First-principles data

## Pt7Ge (Fm-3m), +2% uniaxial strain along [110]
LAK results
DOS near EF (about ±0.2 eV): 1.028 states/eV per atom

## monoclinic HfAu4Cd (C2/m)
GAM results
DOS near EF (about ±0.2 eV): 0.352 states/eV per atom

## D0a TaNi3
WC results
DOS near EF (about ±0.2 eV): 0.620 states/eV per atom

## tetragonal LaGd2SnO (P4/mmm)
PBEsol+SOC results
remark: not the ground state
DOS near EF (about ±0.2 eV): 1.331 states/eV per atom
largest local magnetic moment (spin contribution): 6.742 μB
max. abs. orbital moment on a single atom: 0.117 μB

## tetragonal Ti2FeIr2CuGa2 (P-4m2), -1.5% biaxial strain in the (001) plane
AM05 results
DOS near EF (about ±0.2 eV): 0.537 states/eV per atom
largest local magnetic moment (spin contribution): 0.000 μB

## orthorhombic Au2GaPb2 (Cmc21), -2.25% uniaxial strain along [100], other dimensions held
HSE06 hybrid DFT results
DOS near EF (about ±0.2 eV): 0.248 states/eV per atom

## orthorhombic AuZn3 (Pmm2)
HSEsol results
DOS near EF (about ±0.2 eV): 0.189 states/eV per atom
average electron speed at the Fermi level: 14.20 10⁵ m/s

## monoclinic AgCu4NiSn2 (Pm), +1% biaxial strain in the (010) plane
r2SCAN+rVV10 results
DOS near EF (about ±0.2 eV): 0.374 states/eV per atom

## rhombohedral Sc4Pt2PdNi (R-3m), at 12 GPa
DFT-LDA results
DOS near EF (about ±0.2 eV): 0.671 states/eV per atom

## Be2Hf (P6/mmm), +2.25% uniaxial strain along [11-20]
MS0 results
DOS near EF (about ±0.2 eV): 0.527 states/eV per atom
average electron speed at the Fermi level: 4.888 10⁵ m/s
E(ε) − E(0): 4.762 meV per atom
σ_uniaxial (tensile > 0): 5.175 GPa

## CrB-type NbB, +2% biaxial strain in the (010) plane
GGA-PBEsol results
DOS near EF (about ±0.2 eV): 0.234 states/eV per atom
average electron speed at the Fermi level: 5.676 10⁵ m/s
E(ε) − E(0): 16.99 meV per atom
average in-plane stress (tensile positive): 11.95 GPa

## monoclinic Sr2RuFeS6 (C2/m)
HSE06 hybrid DFT results
DOS near EF (about ±0.2 eV): 0.228 states/eV per atom
spin polarisation near the Fermi level: -47.85 %
largest local magnetic moment (spin contribution): 3.771 μB

## VNi2Si (P21/m), at 15 GPa
GGA-PBEsol results
DOS near EF (about ±0.2 eV): 0.659 states/eV per atom

## trigonal NbCr3CN3 (P3m1)
r2SCAN meta-GGA results
DOS near EF (about ±0.2 eV): 0.415 states/eV per atom

## tetragonal URh5Al2 (I4/mmm)
GGA-PBEsol results
DOS near EF (about ±0.2 eV): 0.755 states/eV per atom

## tetragonal LaIrPdSb2 (P4/nmm), -3% uniaxial strain along [001]
GGA-PBEsol results
DOS near EF (about ±0.2 eV): 0.430 states/eV per atom
E(ε) − E(0): 5.833 meV per atom
σ_uniaxial (tensile > 0): -2.414 GPa

## Ti3NbC2N2 (R-3m), at 9 GPa
WC results
DOS near EF (about ±0.2 eV): 0.361 states/eV per atom

## cubic Zr2Pt6B (Fm-3m)
HSE06 hybrid DFT results
DOS near EF (about ±0.2 eV): 0.678 states/eV per atom

## orthorhombic Rh2Cu3Pt3 (C222)
DFT-LDA results
DOS near EF (about ±0.2 eV): 1.259 states/eV per atom

## trigonal Ti3Ta2AlC2 (P3m1), on the lattice of Zr3Ta2AlC2
r2SCAN meta-GGA results
DOS near EF (about ±0.2 eV): 0.478 states/eV per atom
spin polarisation near the Fermi level: 22.32 %

## cubic NiAlSn (F-43m)
HSE06 hybrid DFT results
DOS near EF (about ±0.2 eV): 0.256 states/eV per atom
average electron speed at the Fermi level: 12.47 10⁵ m/s

## hexagonal WC, +3% uniaxial strain along [11-20], other dimensions held
HSE06 hybrid DFT results
DOS near EF (about ±0.2 eV): 0.094 states/eV per atom
E(ε) − E(0): 21.66 meV per atom
σ_uniaxial (tensile > 0): 21.55 GPa

## Hf2Co2Zn (Immm)
vdW-DF-cx results
DOS near EF (about ±0.2 eV): 0.850 states/eV per atom

## trigonal Co3CuIn4 (P3m1)
HSE06 hybrid DFT results
DOS near EF (about ±0.2 eV): 0.411 states/eV per atom
spin polarisation near the Fermi level: -24.43 %
largest local magnetic moment (spin contribution): 2.233 μB

## hexagonal TaSn2 (P6222)
GGA-PBEsol results
DOS near EF (about ±0.2 eV): 0.504 states/eV per atom
Voigt–Reuss–Hill shear modulus: 75.25 GPa
Young's modulus E in the Hill approximation: 189.0 GPa
relative energy vs. the Fddd polymorph: 100.6 meV per atom
Poisson's ratio (Voigt–Reuss–Hill average): 0.256
longitudinal wave velocity of the polycrystalline aggregate: 4.473 km/s

## tetragonal La3PbN2 (I4/mmm)
M06-SX results
DOS near EF (about ±0.2 eV): 0.303 states/eV per atom

## tetragonal Sc5FeAg4 (P4/mmm)
MS-B86bl results
DOS near EF (about ±0.2 eV): 0.692 states/eV per atom

## tetragonal Co3Ga2 (P4/mmm)
r2SCAN meta-GGA results
remark: doubtful
DOS near EF (about ±0.2 eV): 0.537 states/eV per atom
spin polarisation near the Fermi level: -37.59 %
largest local magnetic moment (spin contribution): 2.119 μB

## trigonal Y3PSb2 (P-3m1), +1.5% biaxial strain in the (0001) plane, other dimensions held
AM05 results
DOS near EF (about ±0.2 eV): 0.178 states/eV per atom
E(ε) − E(0): 6.035 meV per atom
average in-plane stress (tensile positive): 2.327 GPa

## rock-salt CoN
DFT-LDA results
DOS near EF (about ±0.2 eV): 1.554 states/eV per atom
average electron speed at the Fermi level: 1.949 10⁵ m/s
spin polarisation near the Fermi level: -33.02 %
largest local magnetic moment (spin contribution): 0.199 μB

## tetragonal Pt5CuP (P4/mmm)
optPBE-vdW results
DOS near EF (about ±0.2 eV): 0.799 states/eV per atom

## rhombohedral ordered Ga0.2In0.8As0.2Sb0.8 (R3m), +1.5% uniaxial strain along [0001]
r2SCAN meta-GGA results
DOS near EF (about ±0.2 eV): 0.057 states/eV per atom
E(ε) − E(0): 1.769 meV per atom
σ_uniaxial (tensile > 0): 1.175 GPa